DFT results

crystal  symmetry  case  theory  remark  result
Rh₈Co  I4/mmm  -  DFT-PBEsol  not the ground state  mean density of states in a window of roughly ±0.2 eV centred on EF 1.407 states/eV per atom; spin polarization ratio near the Fermi energy 8.28 %; highest spin moment of any atom 1.185 Bohr magnetons
CoNi  P3̄m1  (101̄1) surface plane, 4.1-Å-thick slab  DFT-HSE06  doubtful: the cells may be in different spin or electronic states, so their differences needn't come from the stated change  mean density of states in a window of roughly ±0.2 eV centred on EF 0.296 states/eV per atom; spin polarization ratio near the Fermi energy -21.86 %; highest spin moment of any atom 2.192 Bohr magnetons
Ca5Mg  P-6m2  (11-20) surface, 3.8 Å film  DFT-HSE06  -  mean density of states in a window of roughly ±0.2 eV centred on EF 1.097 states/eV per atom
Nb₈V₂Mo  -  (100)-oriented slab, film thickness ~8 Å, plane indexed on the ordered lattice, W replacing the outermost V atoms  DFT-PBEsol  doubtful  mean density of states in a window of roughly ±0.2 eV centred on EF 0.984 states/eV per atom
HfZr₂N  Immm  -  TM  -  mean density of states in a window of roughly ±0.2 eV centred on EF 0.534 states/eV per atom; average band velocity magnitude at EF 3.763 10⁵ m/s
SrYPt₂P₂  P3̄m1  -  HISS  -  mean density of states in a window of roughly ±0.2 eV centred on EF 0.149 states/eV per atom
Ta₅Co  C2/m  (100) surface plane, 19.2-Å-thick slab  DFT-r2SCAN  doubtful: the cells may be in different spin or electronic states, so their differences needn't come from the stated change  mean density of states in a window of roughly ±0.2 eV centred on EF 0.897 states/eV per atom
CoAgAl  I4mm  -  r2SCAN+rVV10  -  mean density of states in a window of roughly ±0.2 eV centred on EF 0.448 states/eV per atom; average band velocity magnitude at EF 4.663 10⁵ m/s
Eu₂PBr  R3̄m  (101̄0) surface plane, 7.3-Å-thick slab  DFT-HSE06  -  mean density of states in a window of roughly ±0.2 eV centred on EF 0.167 states/eV per atom; spin polarization ratio near the Fermi energy 100 %; highest spin moment of any atom 7.000 Bohr magnetons
ZrTiZnGa  I4̄m2  (100) surface plane, 8.3-Å-thick slab  HISS+SOC  -  mean density of states in a window of roughly ±0.2 eV centred on EF 0.585 states/eV per atom
Ti₃W₂Zn  P4/mmm  (110) surface plane, 6.7-Å-thick slab  WC  -  mean density of states in a window of roughly ±0.2 eV centred on EF 1.305 states/eV per atom
SrPtAgGa₂  P4/nmm  (100) surface plane, 4.4-Å-thick slab  DFT-r2SCAN  -  mean density of states in a window of roughly ±0.2 eV centred on EF 0.526 states/eV per atom
V₃W₃Cr₂  Immm  -  GAM  -  mean density of states in a window of roughly ±0.2 eV centred on EF 0.685 states/eV per atom
Mg3Au2Ag2  R-3m  (10-11) surface, 11.7 Å film  DFT (LDA)  -  mean density of states in a window of roughly ±0.2 eV centred on EF 0.356 states/eV per atom
WSi₂C₃  Imm2  (100) surface plane, 6.1-Å-thick slab  EV93  -  mean density of states in a window of roughly ±0.2 eV centred on EF 0.431 states/eV per atom
Ta₂WMn  Fm3̄m  -  DFT (LDA)  -  mean density of states in a window of roughly ±0.2 eV centred on EF 0.614 states/eV per atom; average band velocity magnitude at EF 5.048 10⁵ m/s
SrLaCoH₆  F4̄3m  (110) surface plane, 7.7-Å-thick slab  PBEsol+SOC  -  mean density of states in a window of roughly ±0.2 eV centred on EF 0.385 states/eV per atom; highest spin moment of any atom 0.302 Bohr magnetons; max. abs. orbital moment on a single atom 0.010 Bohr magnetons
TaMn₅Al₄  P4/mmm  -  DFT-r2SCAN  -  mean density of states in a window of roughly ±0.2 eV centred on EF 0.524 states/eV per atom; spin polarization ratio near the Fermi energy -21.95 %; highest spin moment of any atom 3.458 Bohr magnetons
PdAuSn₆Sb₂  C2  -  DFT-r2SCAN  doubtful  mean density of states in a window of roughly ±0.2 eV centred on EF 0.386 states/eV per atom
Fe4Rh5Zn  P4/mmm  (110) surface, 4.2 Å film  HSEsol  -  mean density of states in a window of roughly ±0.2 eV centred on EF 0.338 states/eV per atom; spin polarization ratio near the Fermi energy -24.65 %; highest spin moment of any atom 3.677 Bohr magnetons
Rh₂Pd₇  P3̄1m  -  DFT-PBEsol  -  mean density of states in a window of roughly ±0.2 eV centred on EF 2.021 states/eV per atom; GH 73.56 GPa; VRH-averaged elastic modulus E 198.8 GPa; C11 338.0 GPa; C12 178.9 GPa; C13 155.4 GPa
Nb₄InC₂P  P6̄m2  -  HSEsol  -  mean density of states in a window of roughly ±0.2 eV centred on EF 0.369 states/eV per atom
Mg₂RhAu  Fm3̄m  (110) surface plane, 4.5-Å-thick slab  DFT-HSE06  -  mean density of states in a window of roughly ±0.2 eV centred on EF 0.259 states/eV per atom
Ag₂Cu₃Al  P2/m  -  DFT-r2SCAN  -  mean density of states in a window of roughly ±0.2 eV centred on EF 0.261 states/eV per atom
Ca₄Pd₂N  I4/mmm  (100) surface plane, 11.7-Å-thick slab  DFT-HSE06  doubtful: the k-mesh, or the interpolation on it, may be too coarse  mean density of states in a window of roughly ±0.2 eV centred on EF 0.348 states/eV per atom
AuAl  I4/mcm  (110) surface plane, 12.3-Å-thick slab  r2SCAN+SOC  doubtful  mean density of states in a window of roughly ±0.2 eV centred on EF 0.285 states/eV per atom
MoPt₃  Pmmm  (110) surface plane, 6.8-Å-thick slab  HSEsol  -  mean density of states in a window of roughly ±0.2 eV centred on EF 0.592 states/eV per atom
Hf₂NiAg₃  P4mm  -  DFT-HSE06  -  mean density of states in a window of roughly ±0.2 eV centred on EF 0.198 states/eV per atom; spin polarization ratio near the Fermi energy -17.96 %; highest spin moment of any atom 0.235 Bohr magnetons
Nb₇Ru  I4/mmm  (100) surface plane, 11.4-Å-thick slab  HSE12s  doubtful  mean density of states in a window of roughly ±0.2 eV centred on EF 0.709 states/eV per atom
K2NiF4-type Sr₂CrO₄  -  (001) surface plane, 12.6-Å-thick slab  DFT-r2SCAN  -  mean density of states in a window of roughly ±0.2 eV centred on EF 0.453 states/eV per atom; spin polarization ratio near the Fermi energy 100 %; highest spin moment of any atom 1.977 Bohr magnetons
MgAg3In3  -  (0001) film, about 11 Å thick (on the ordered crystal's own axes), with Zn for the outermost In  DFT-r2SCAN  -  mean density of states in a window of roughly ±0.2 eV centred on EF 0.418 states/eV per atom
RhNi2Te6  P-31m  (11-20) surface, 10.1 Å film  DFT-PBEsol  -  mean density of states in a window of roughly ±0.2 eV centred on EF 0.582 states/eV per atom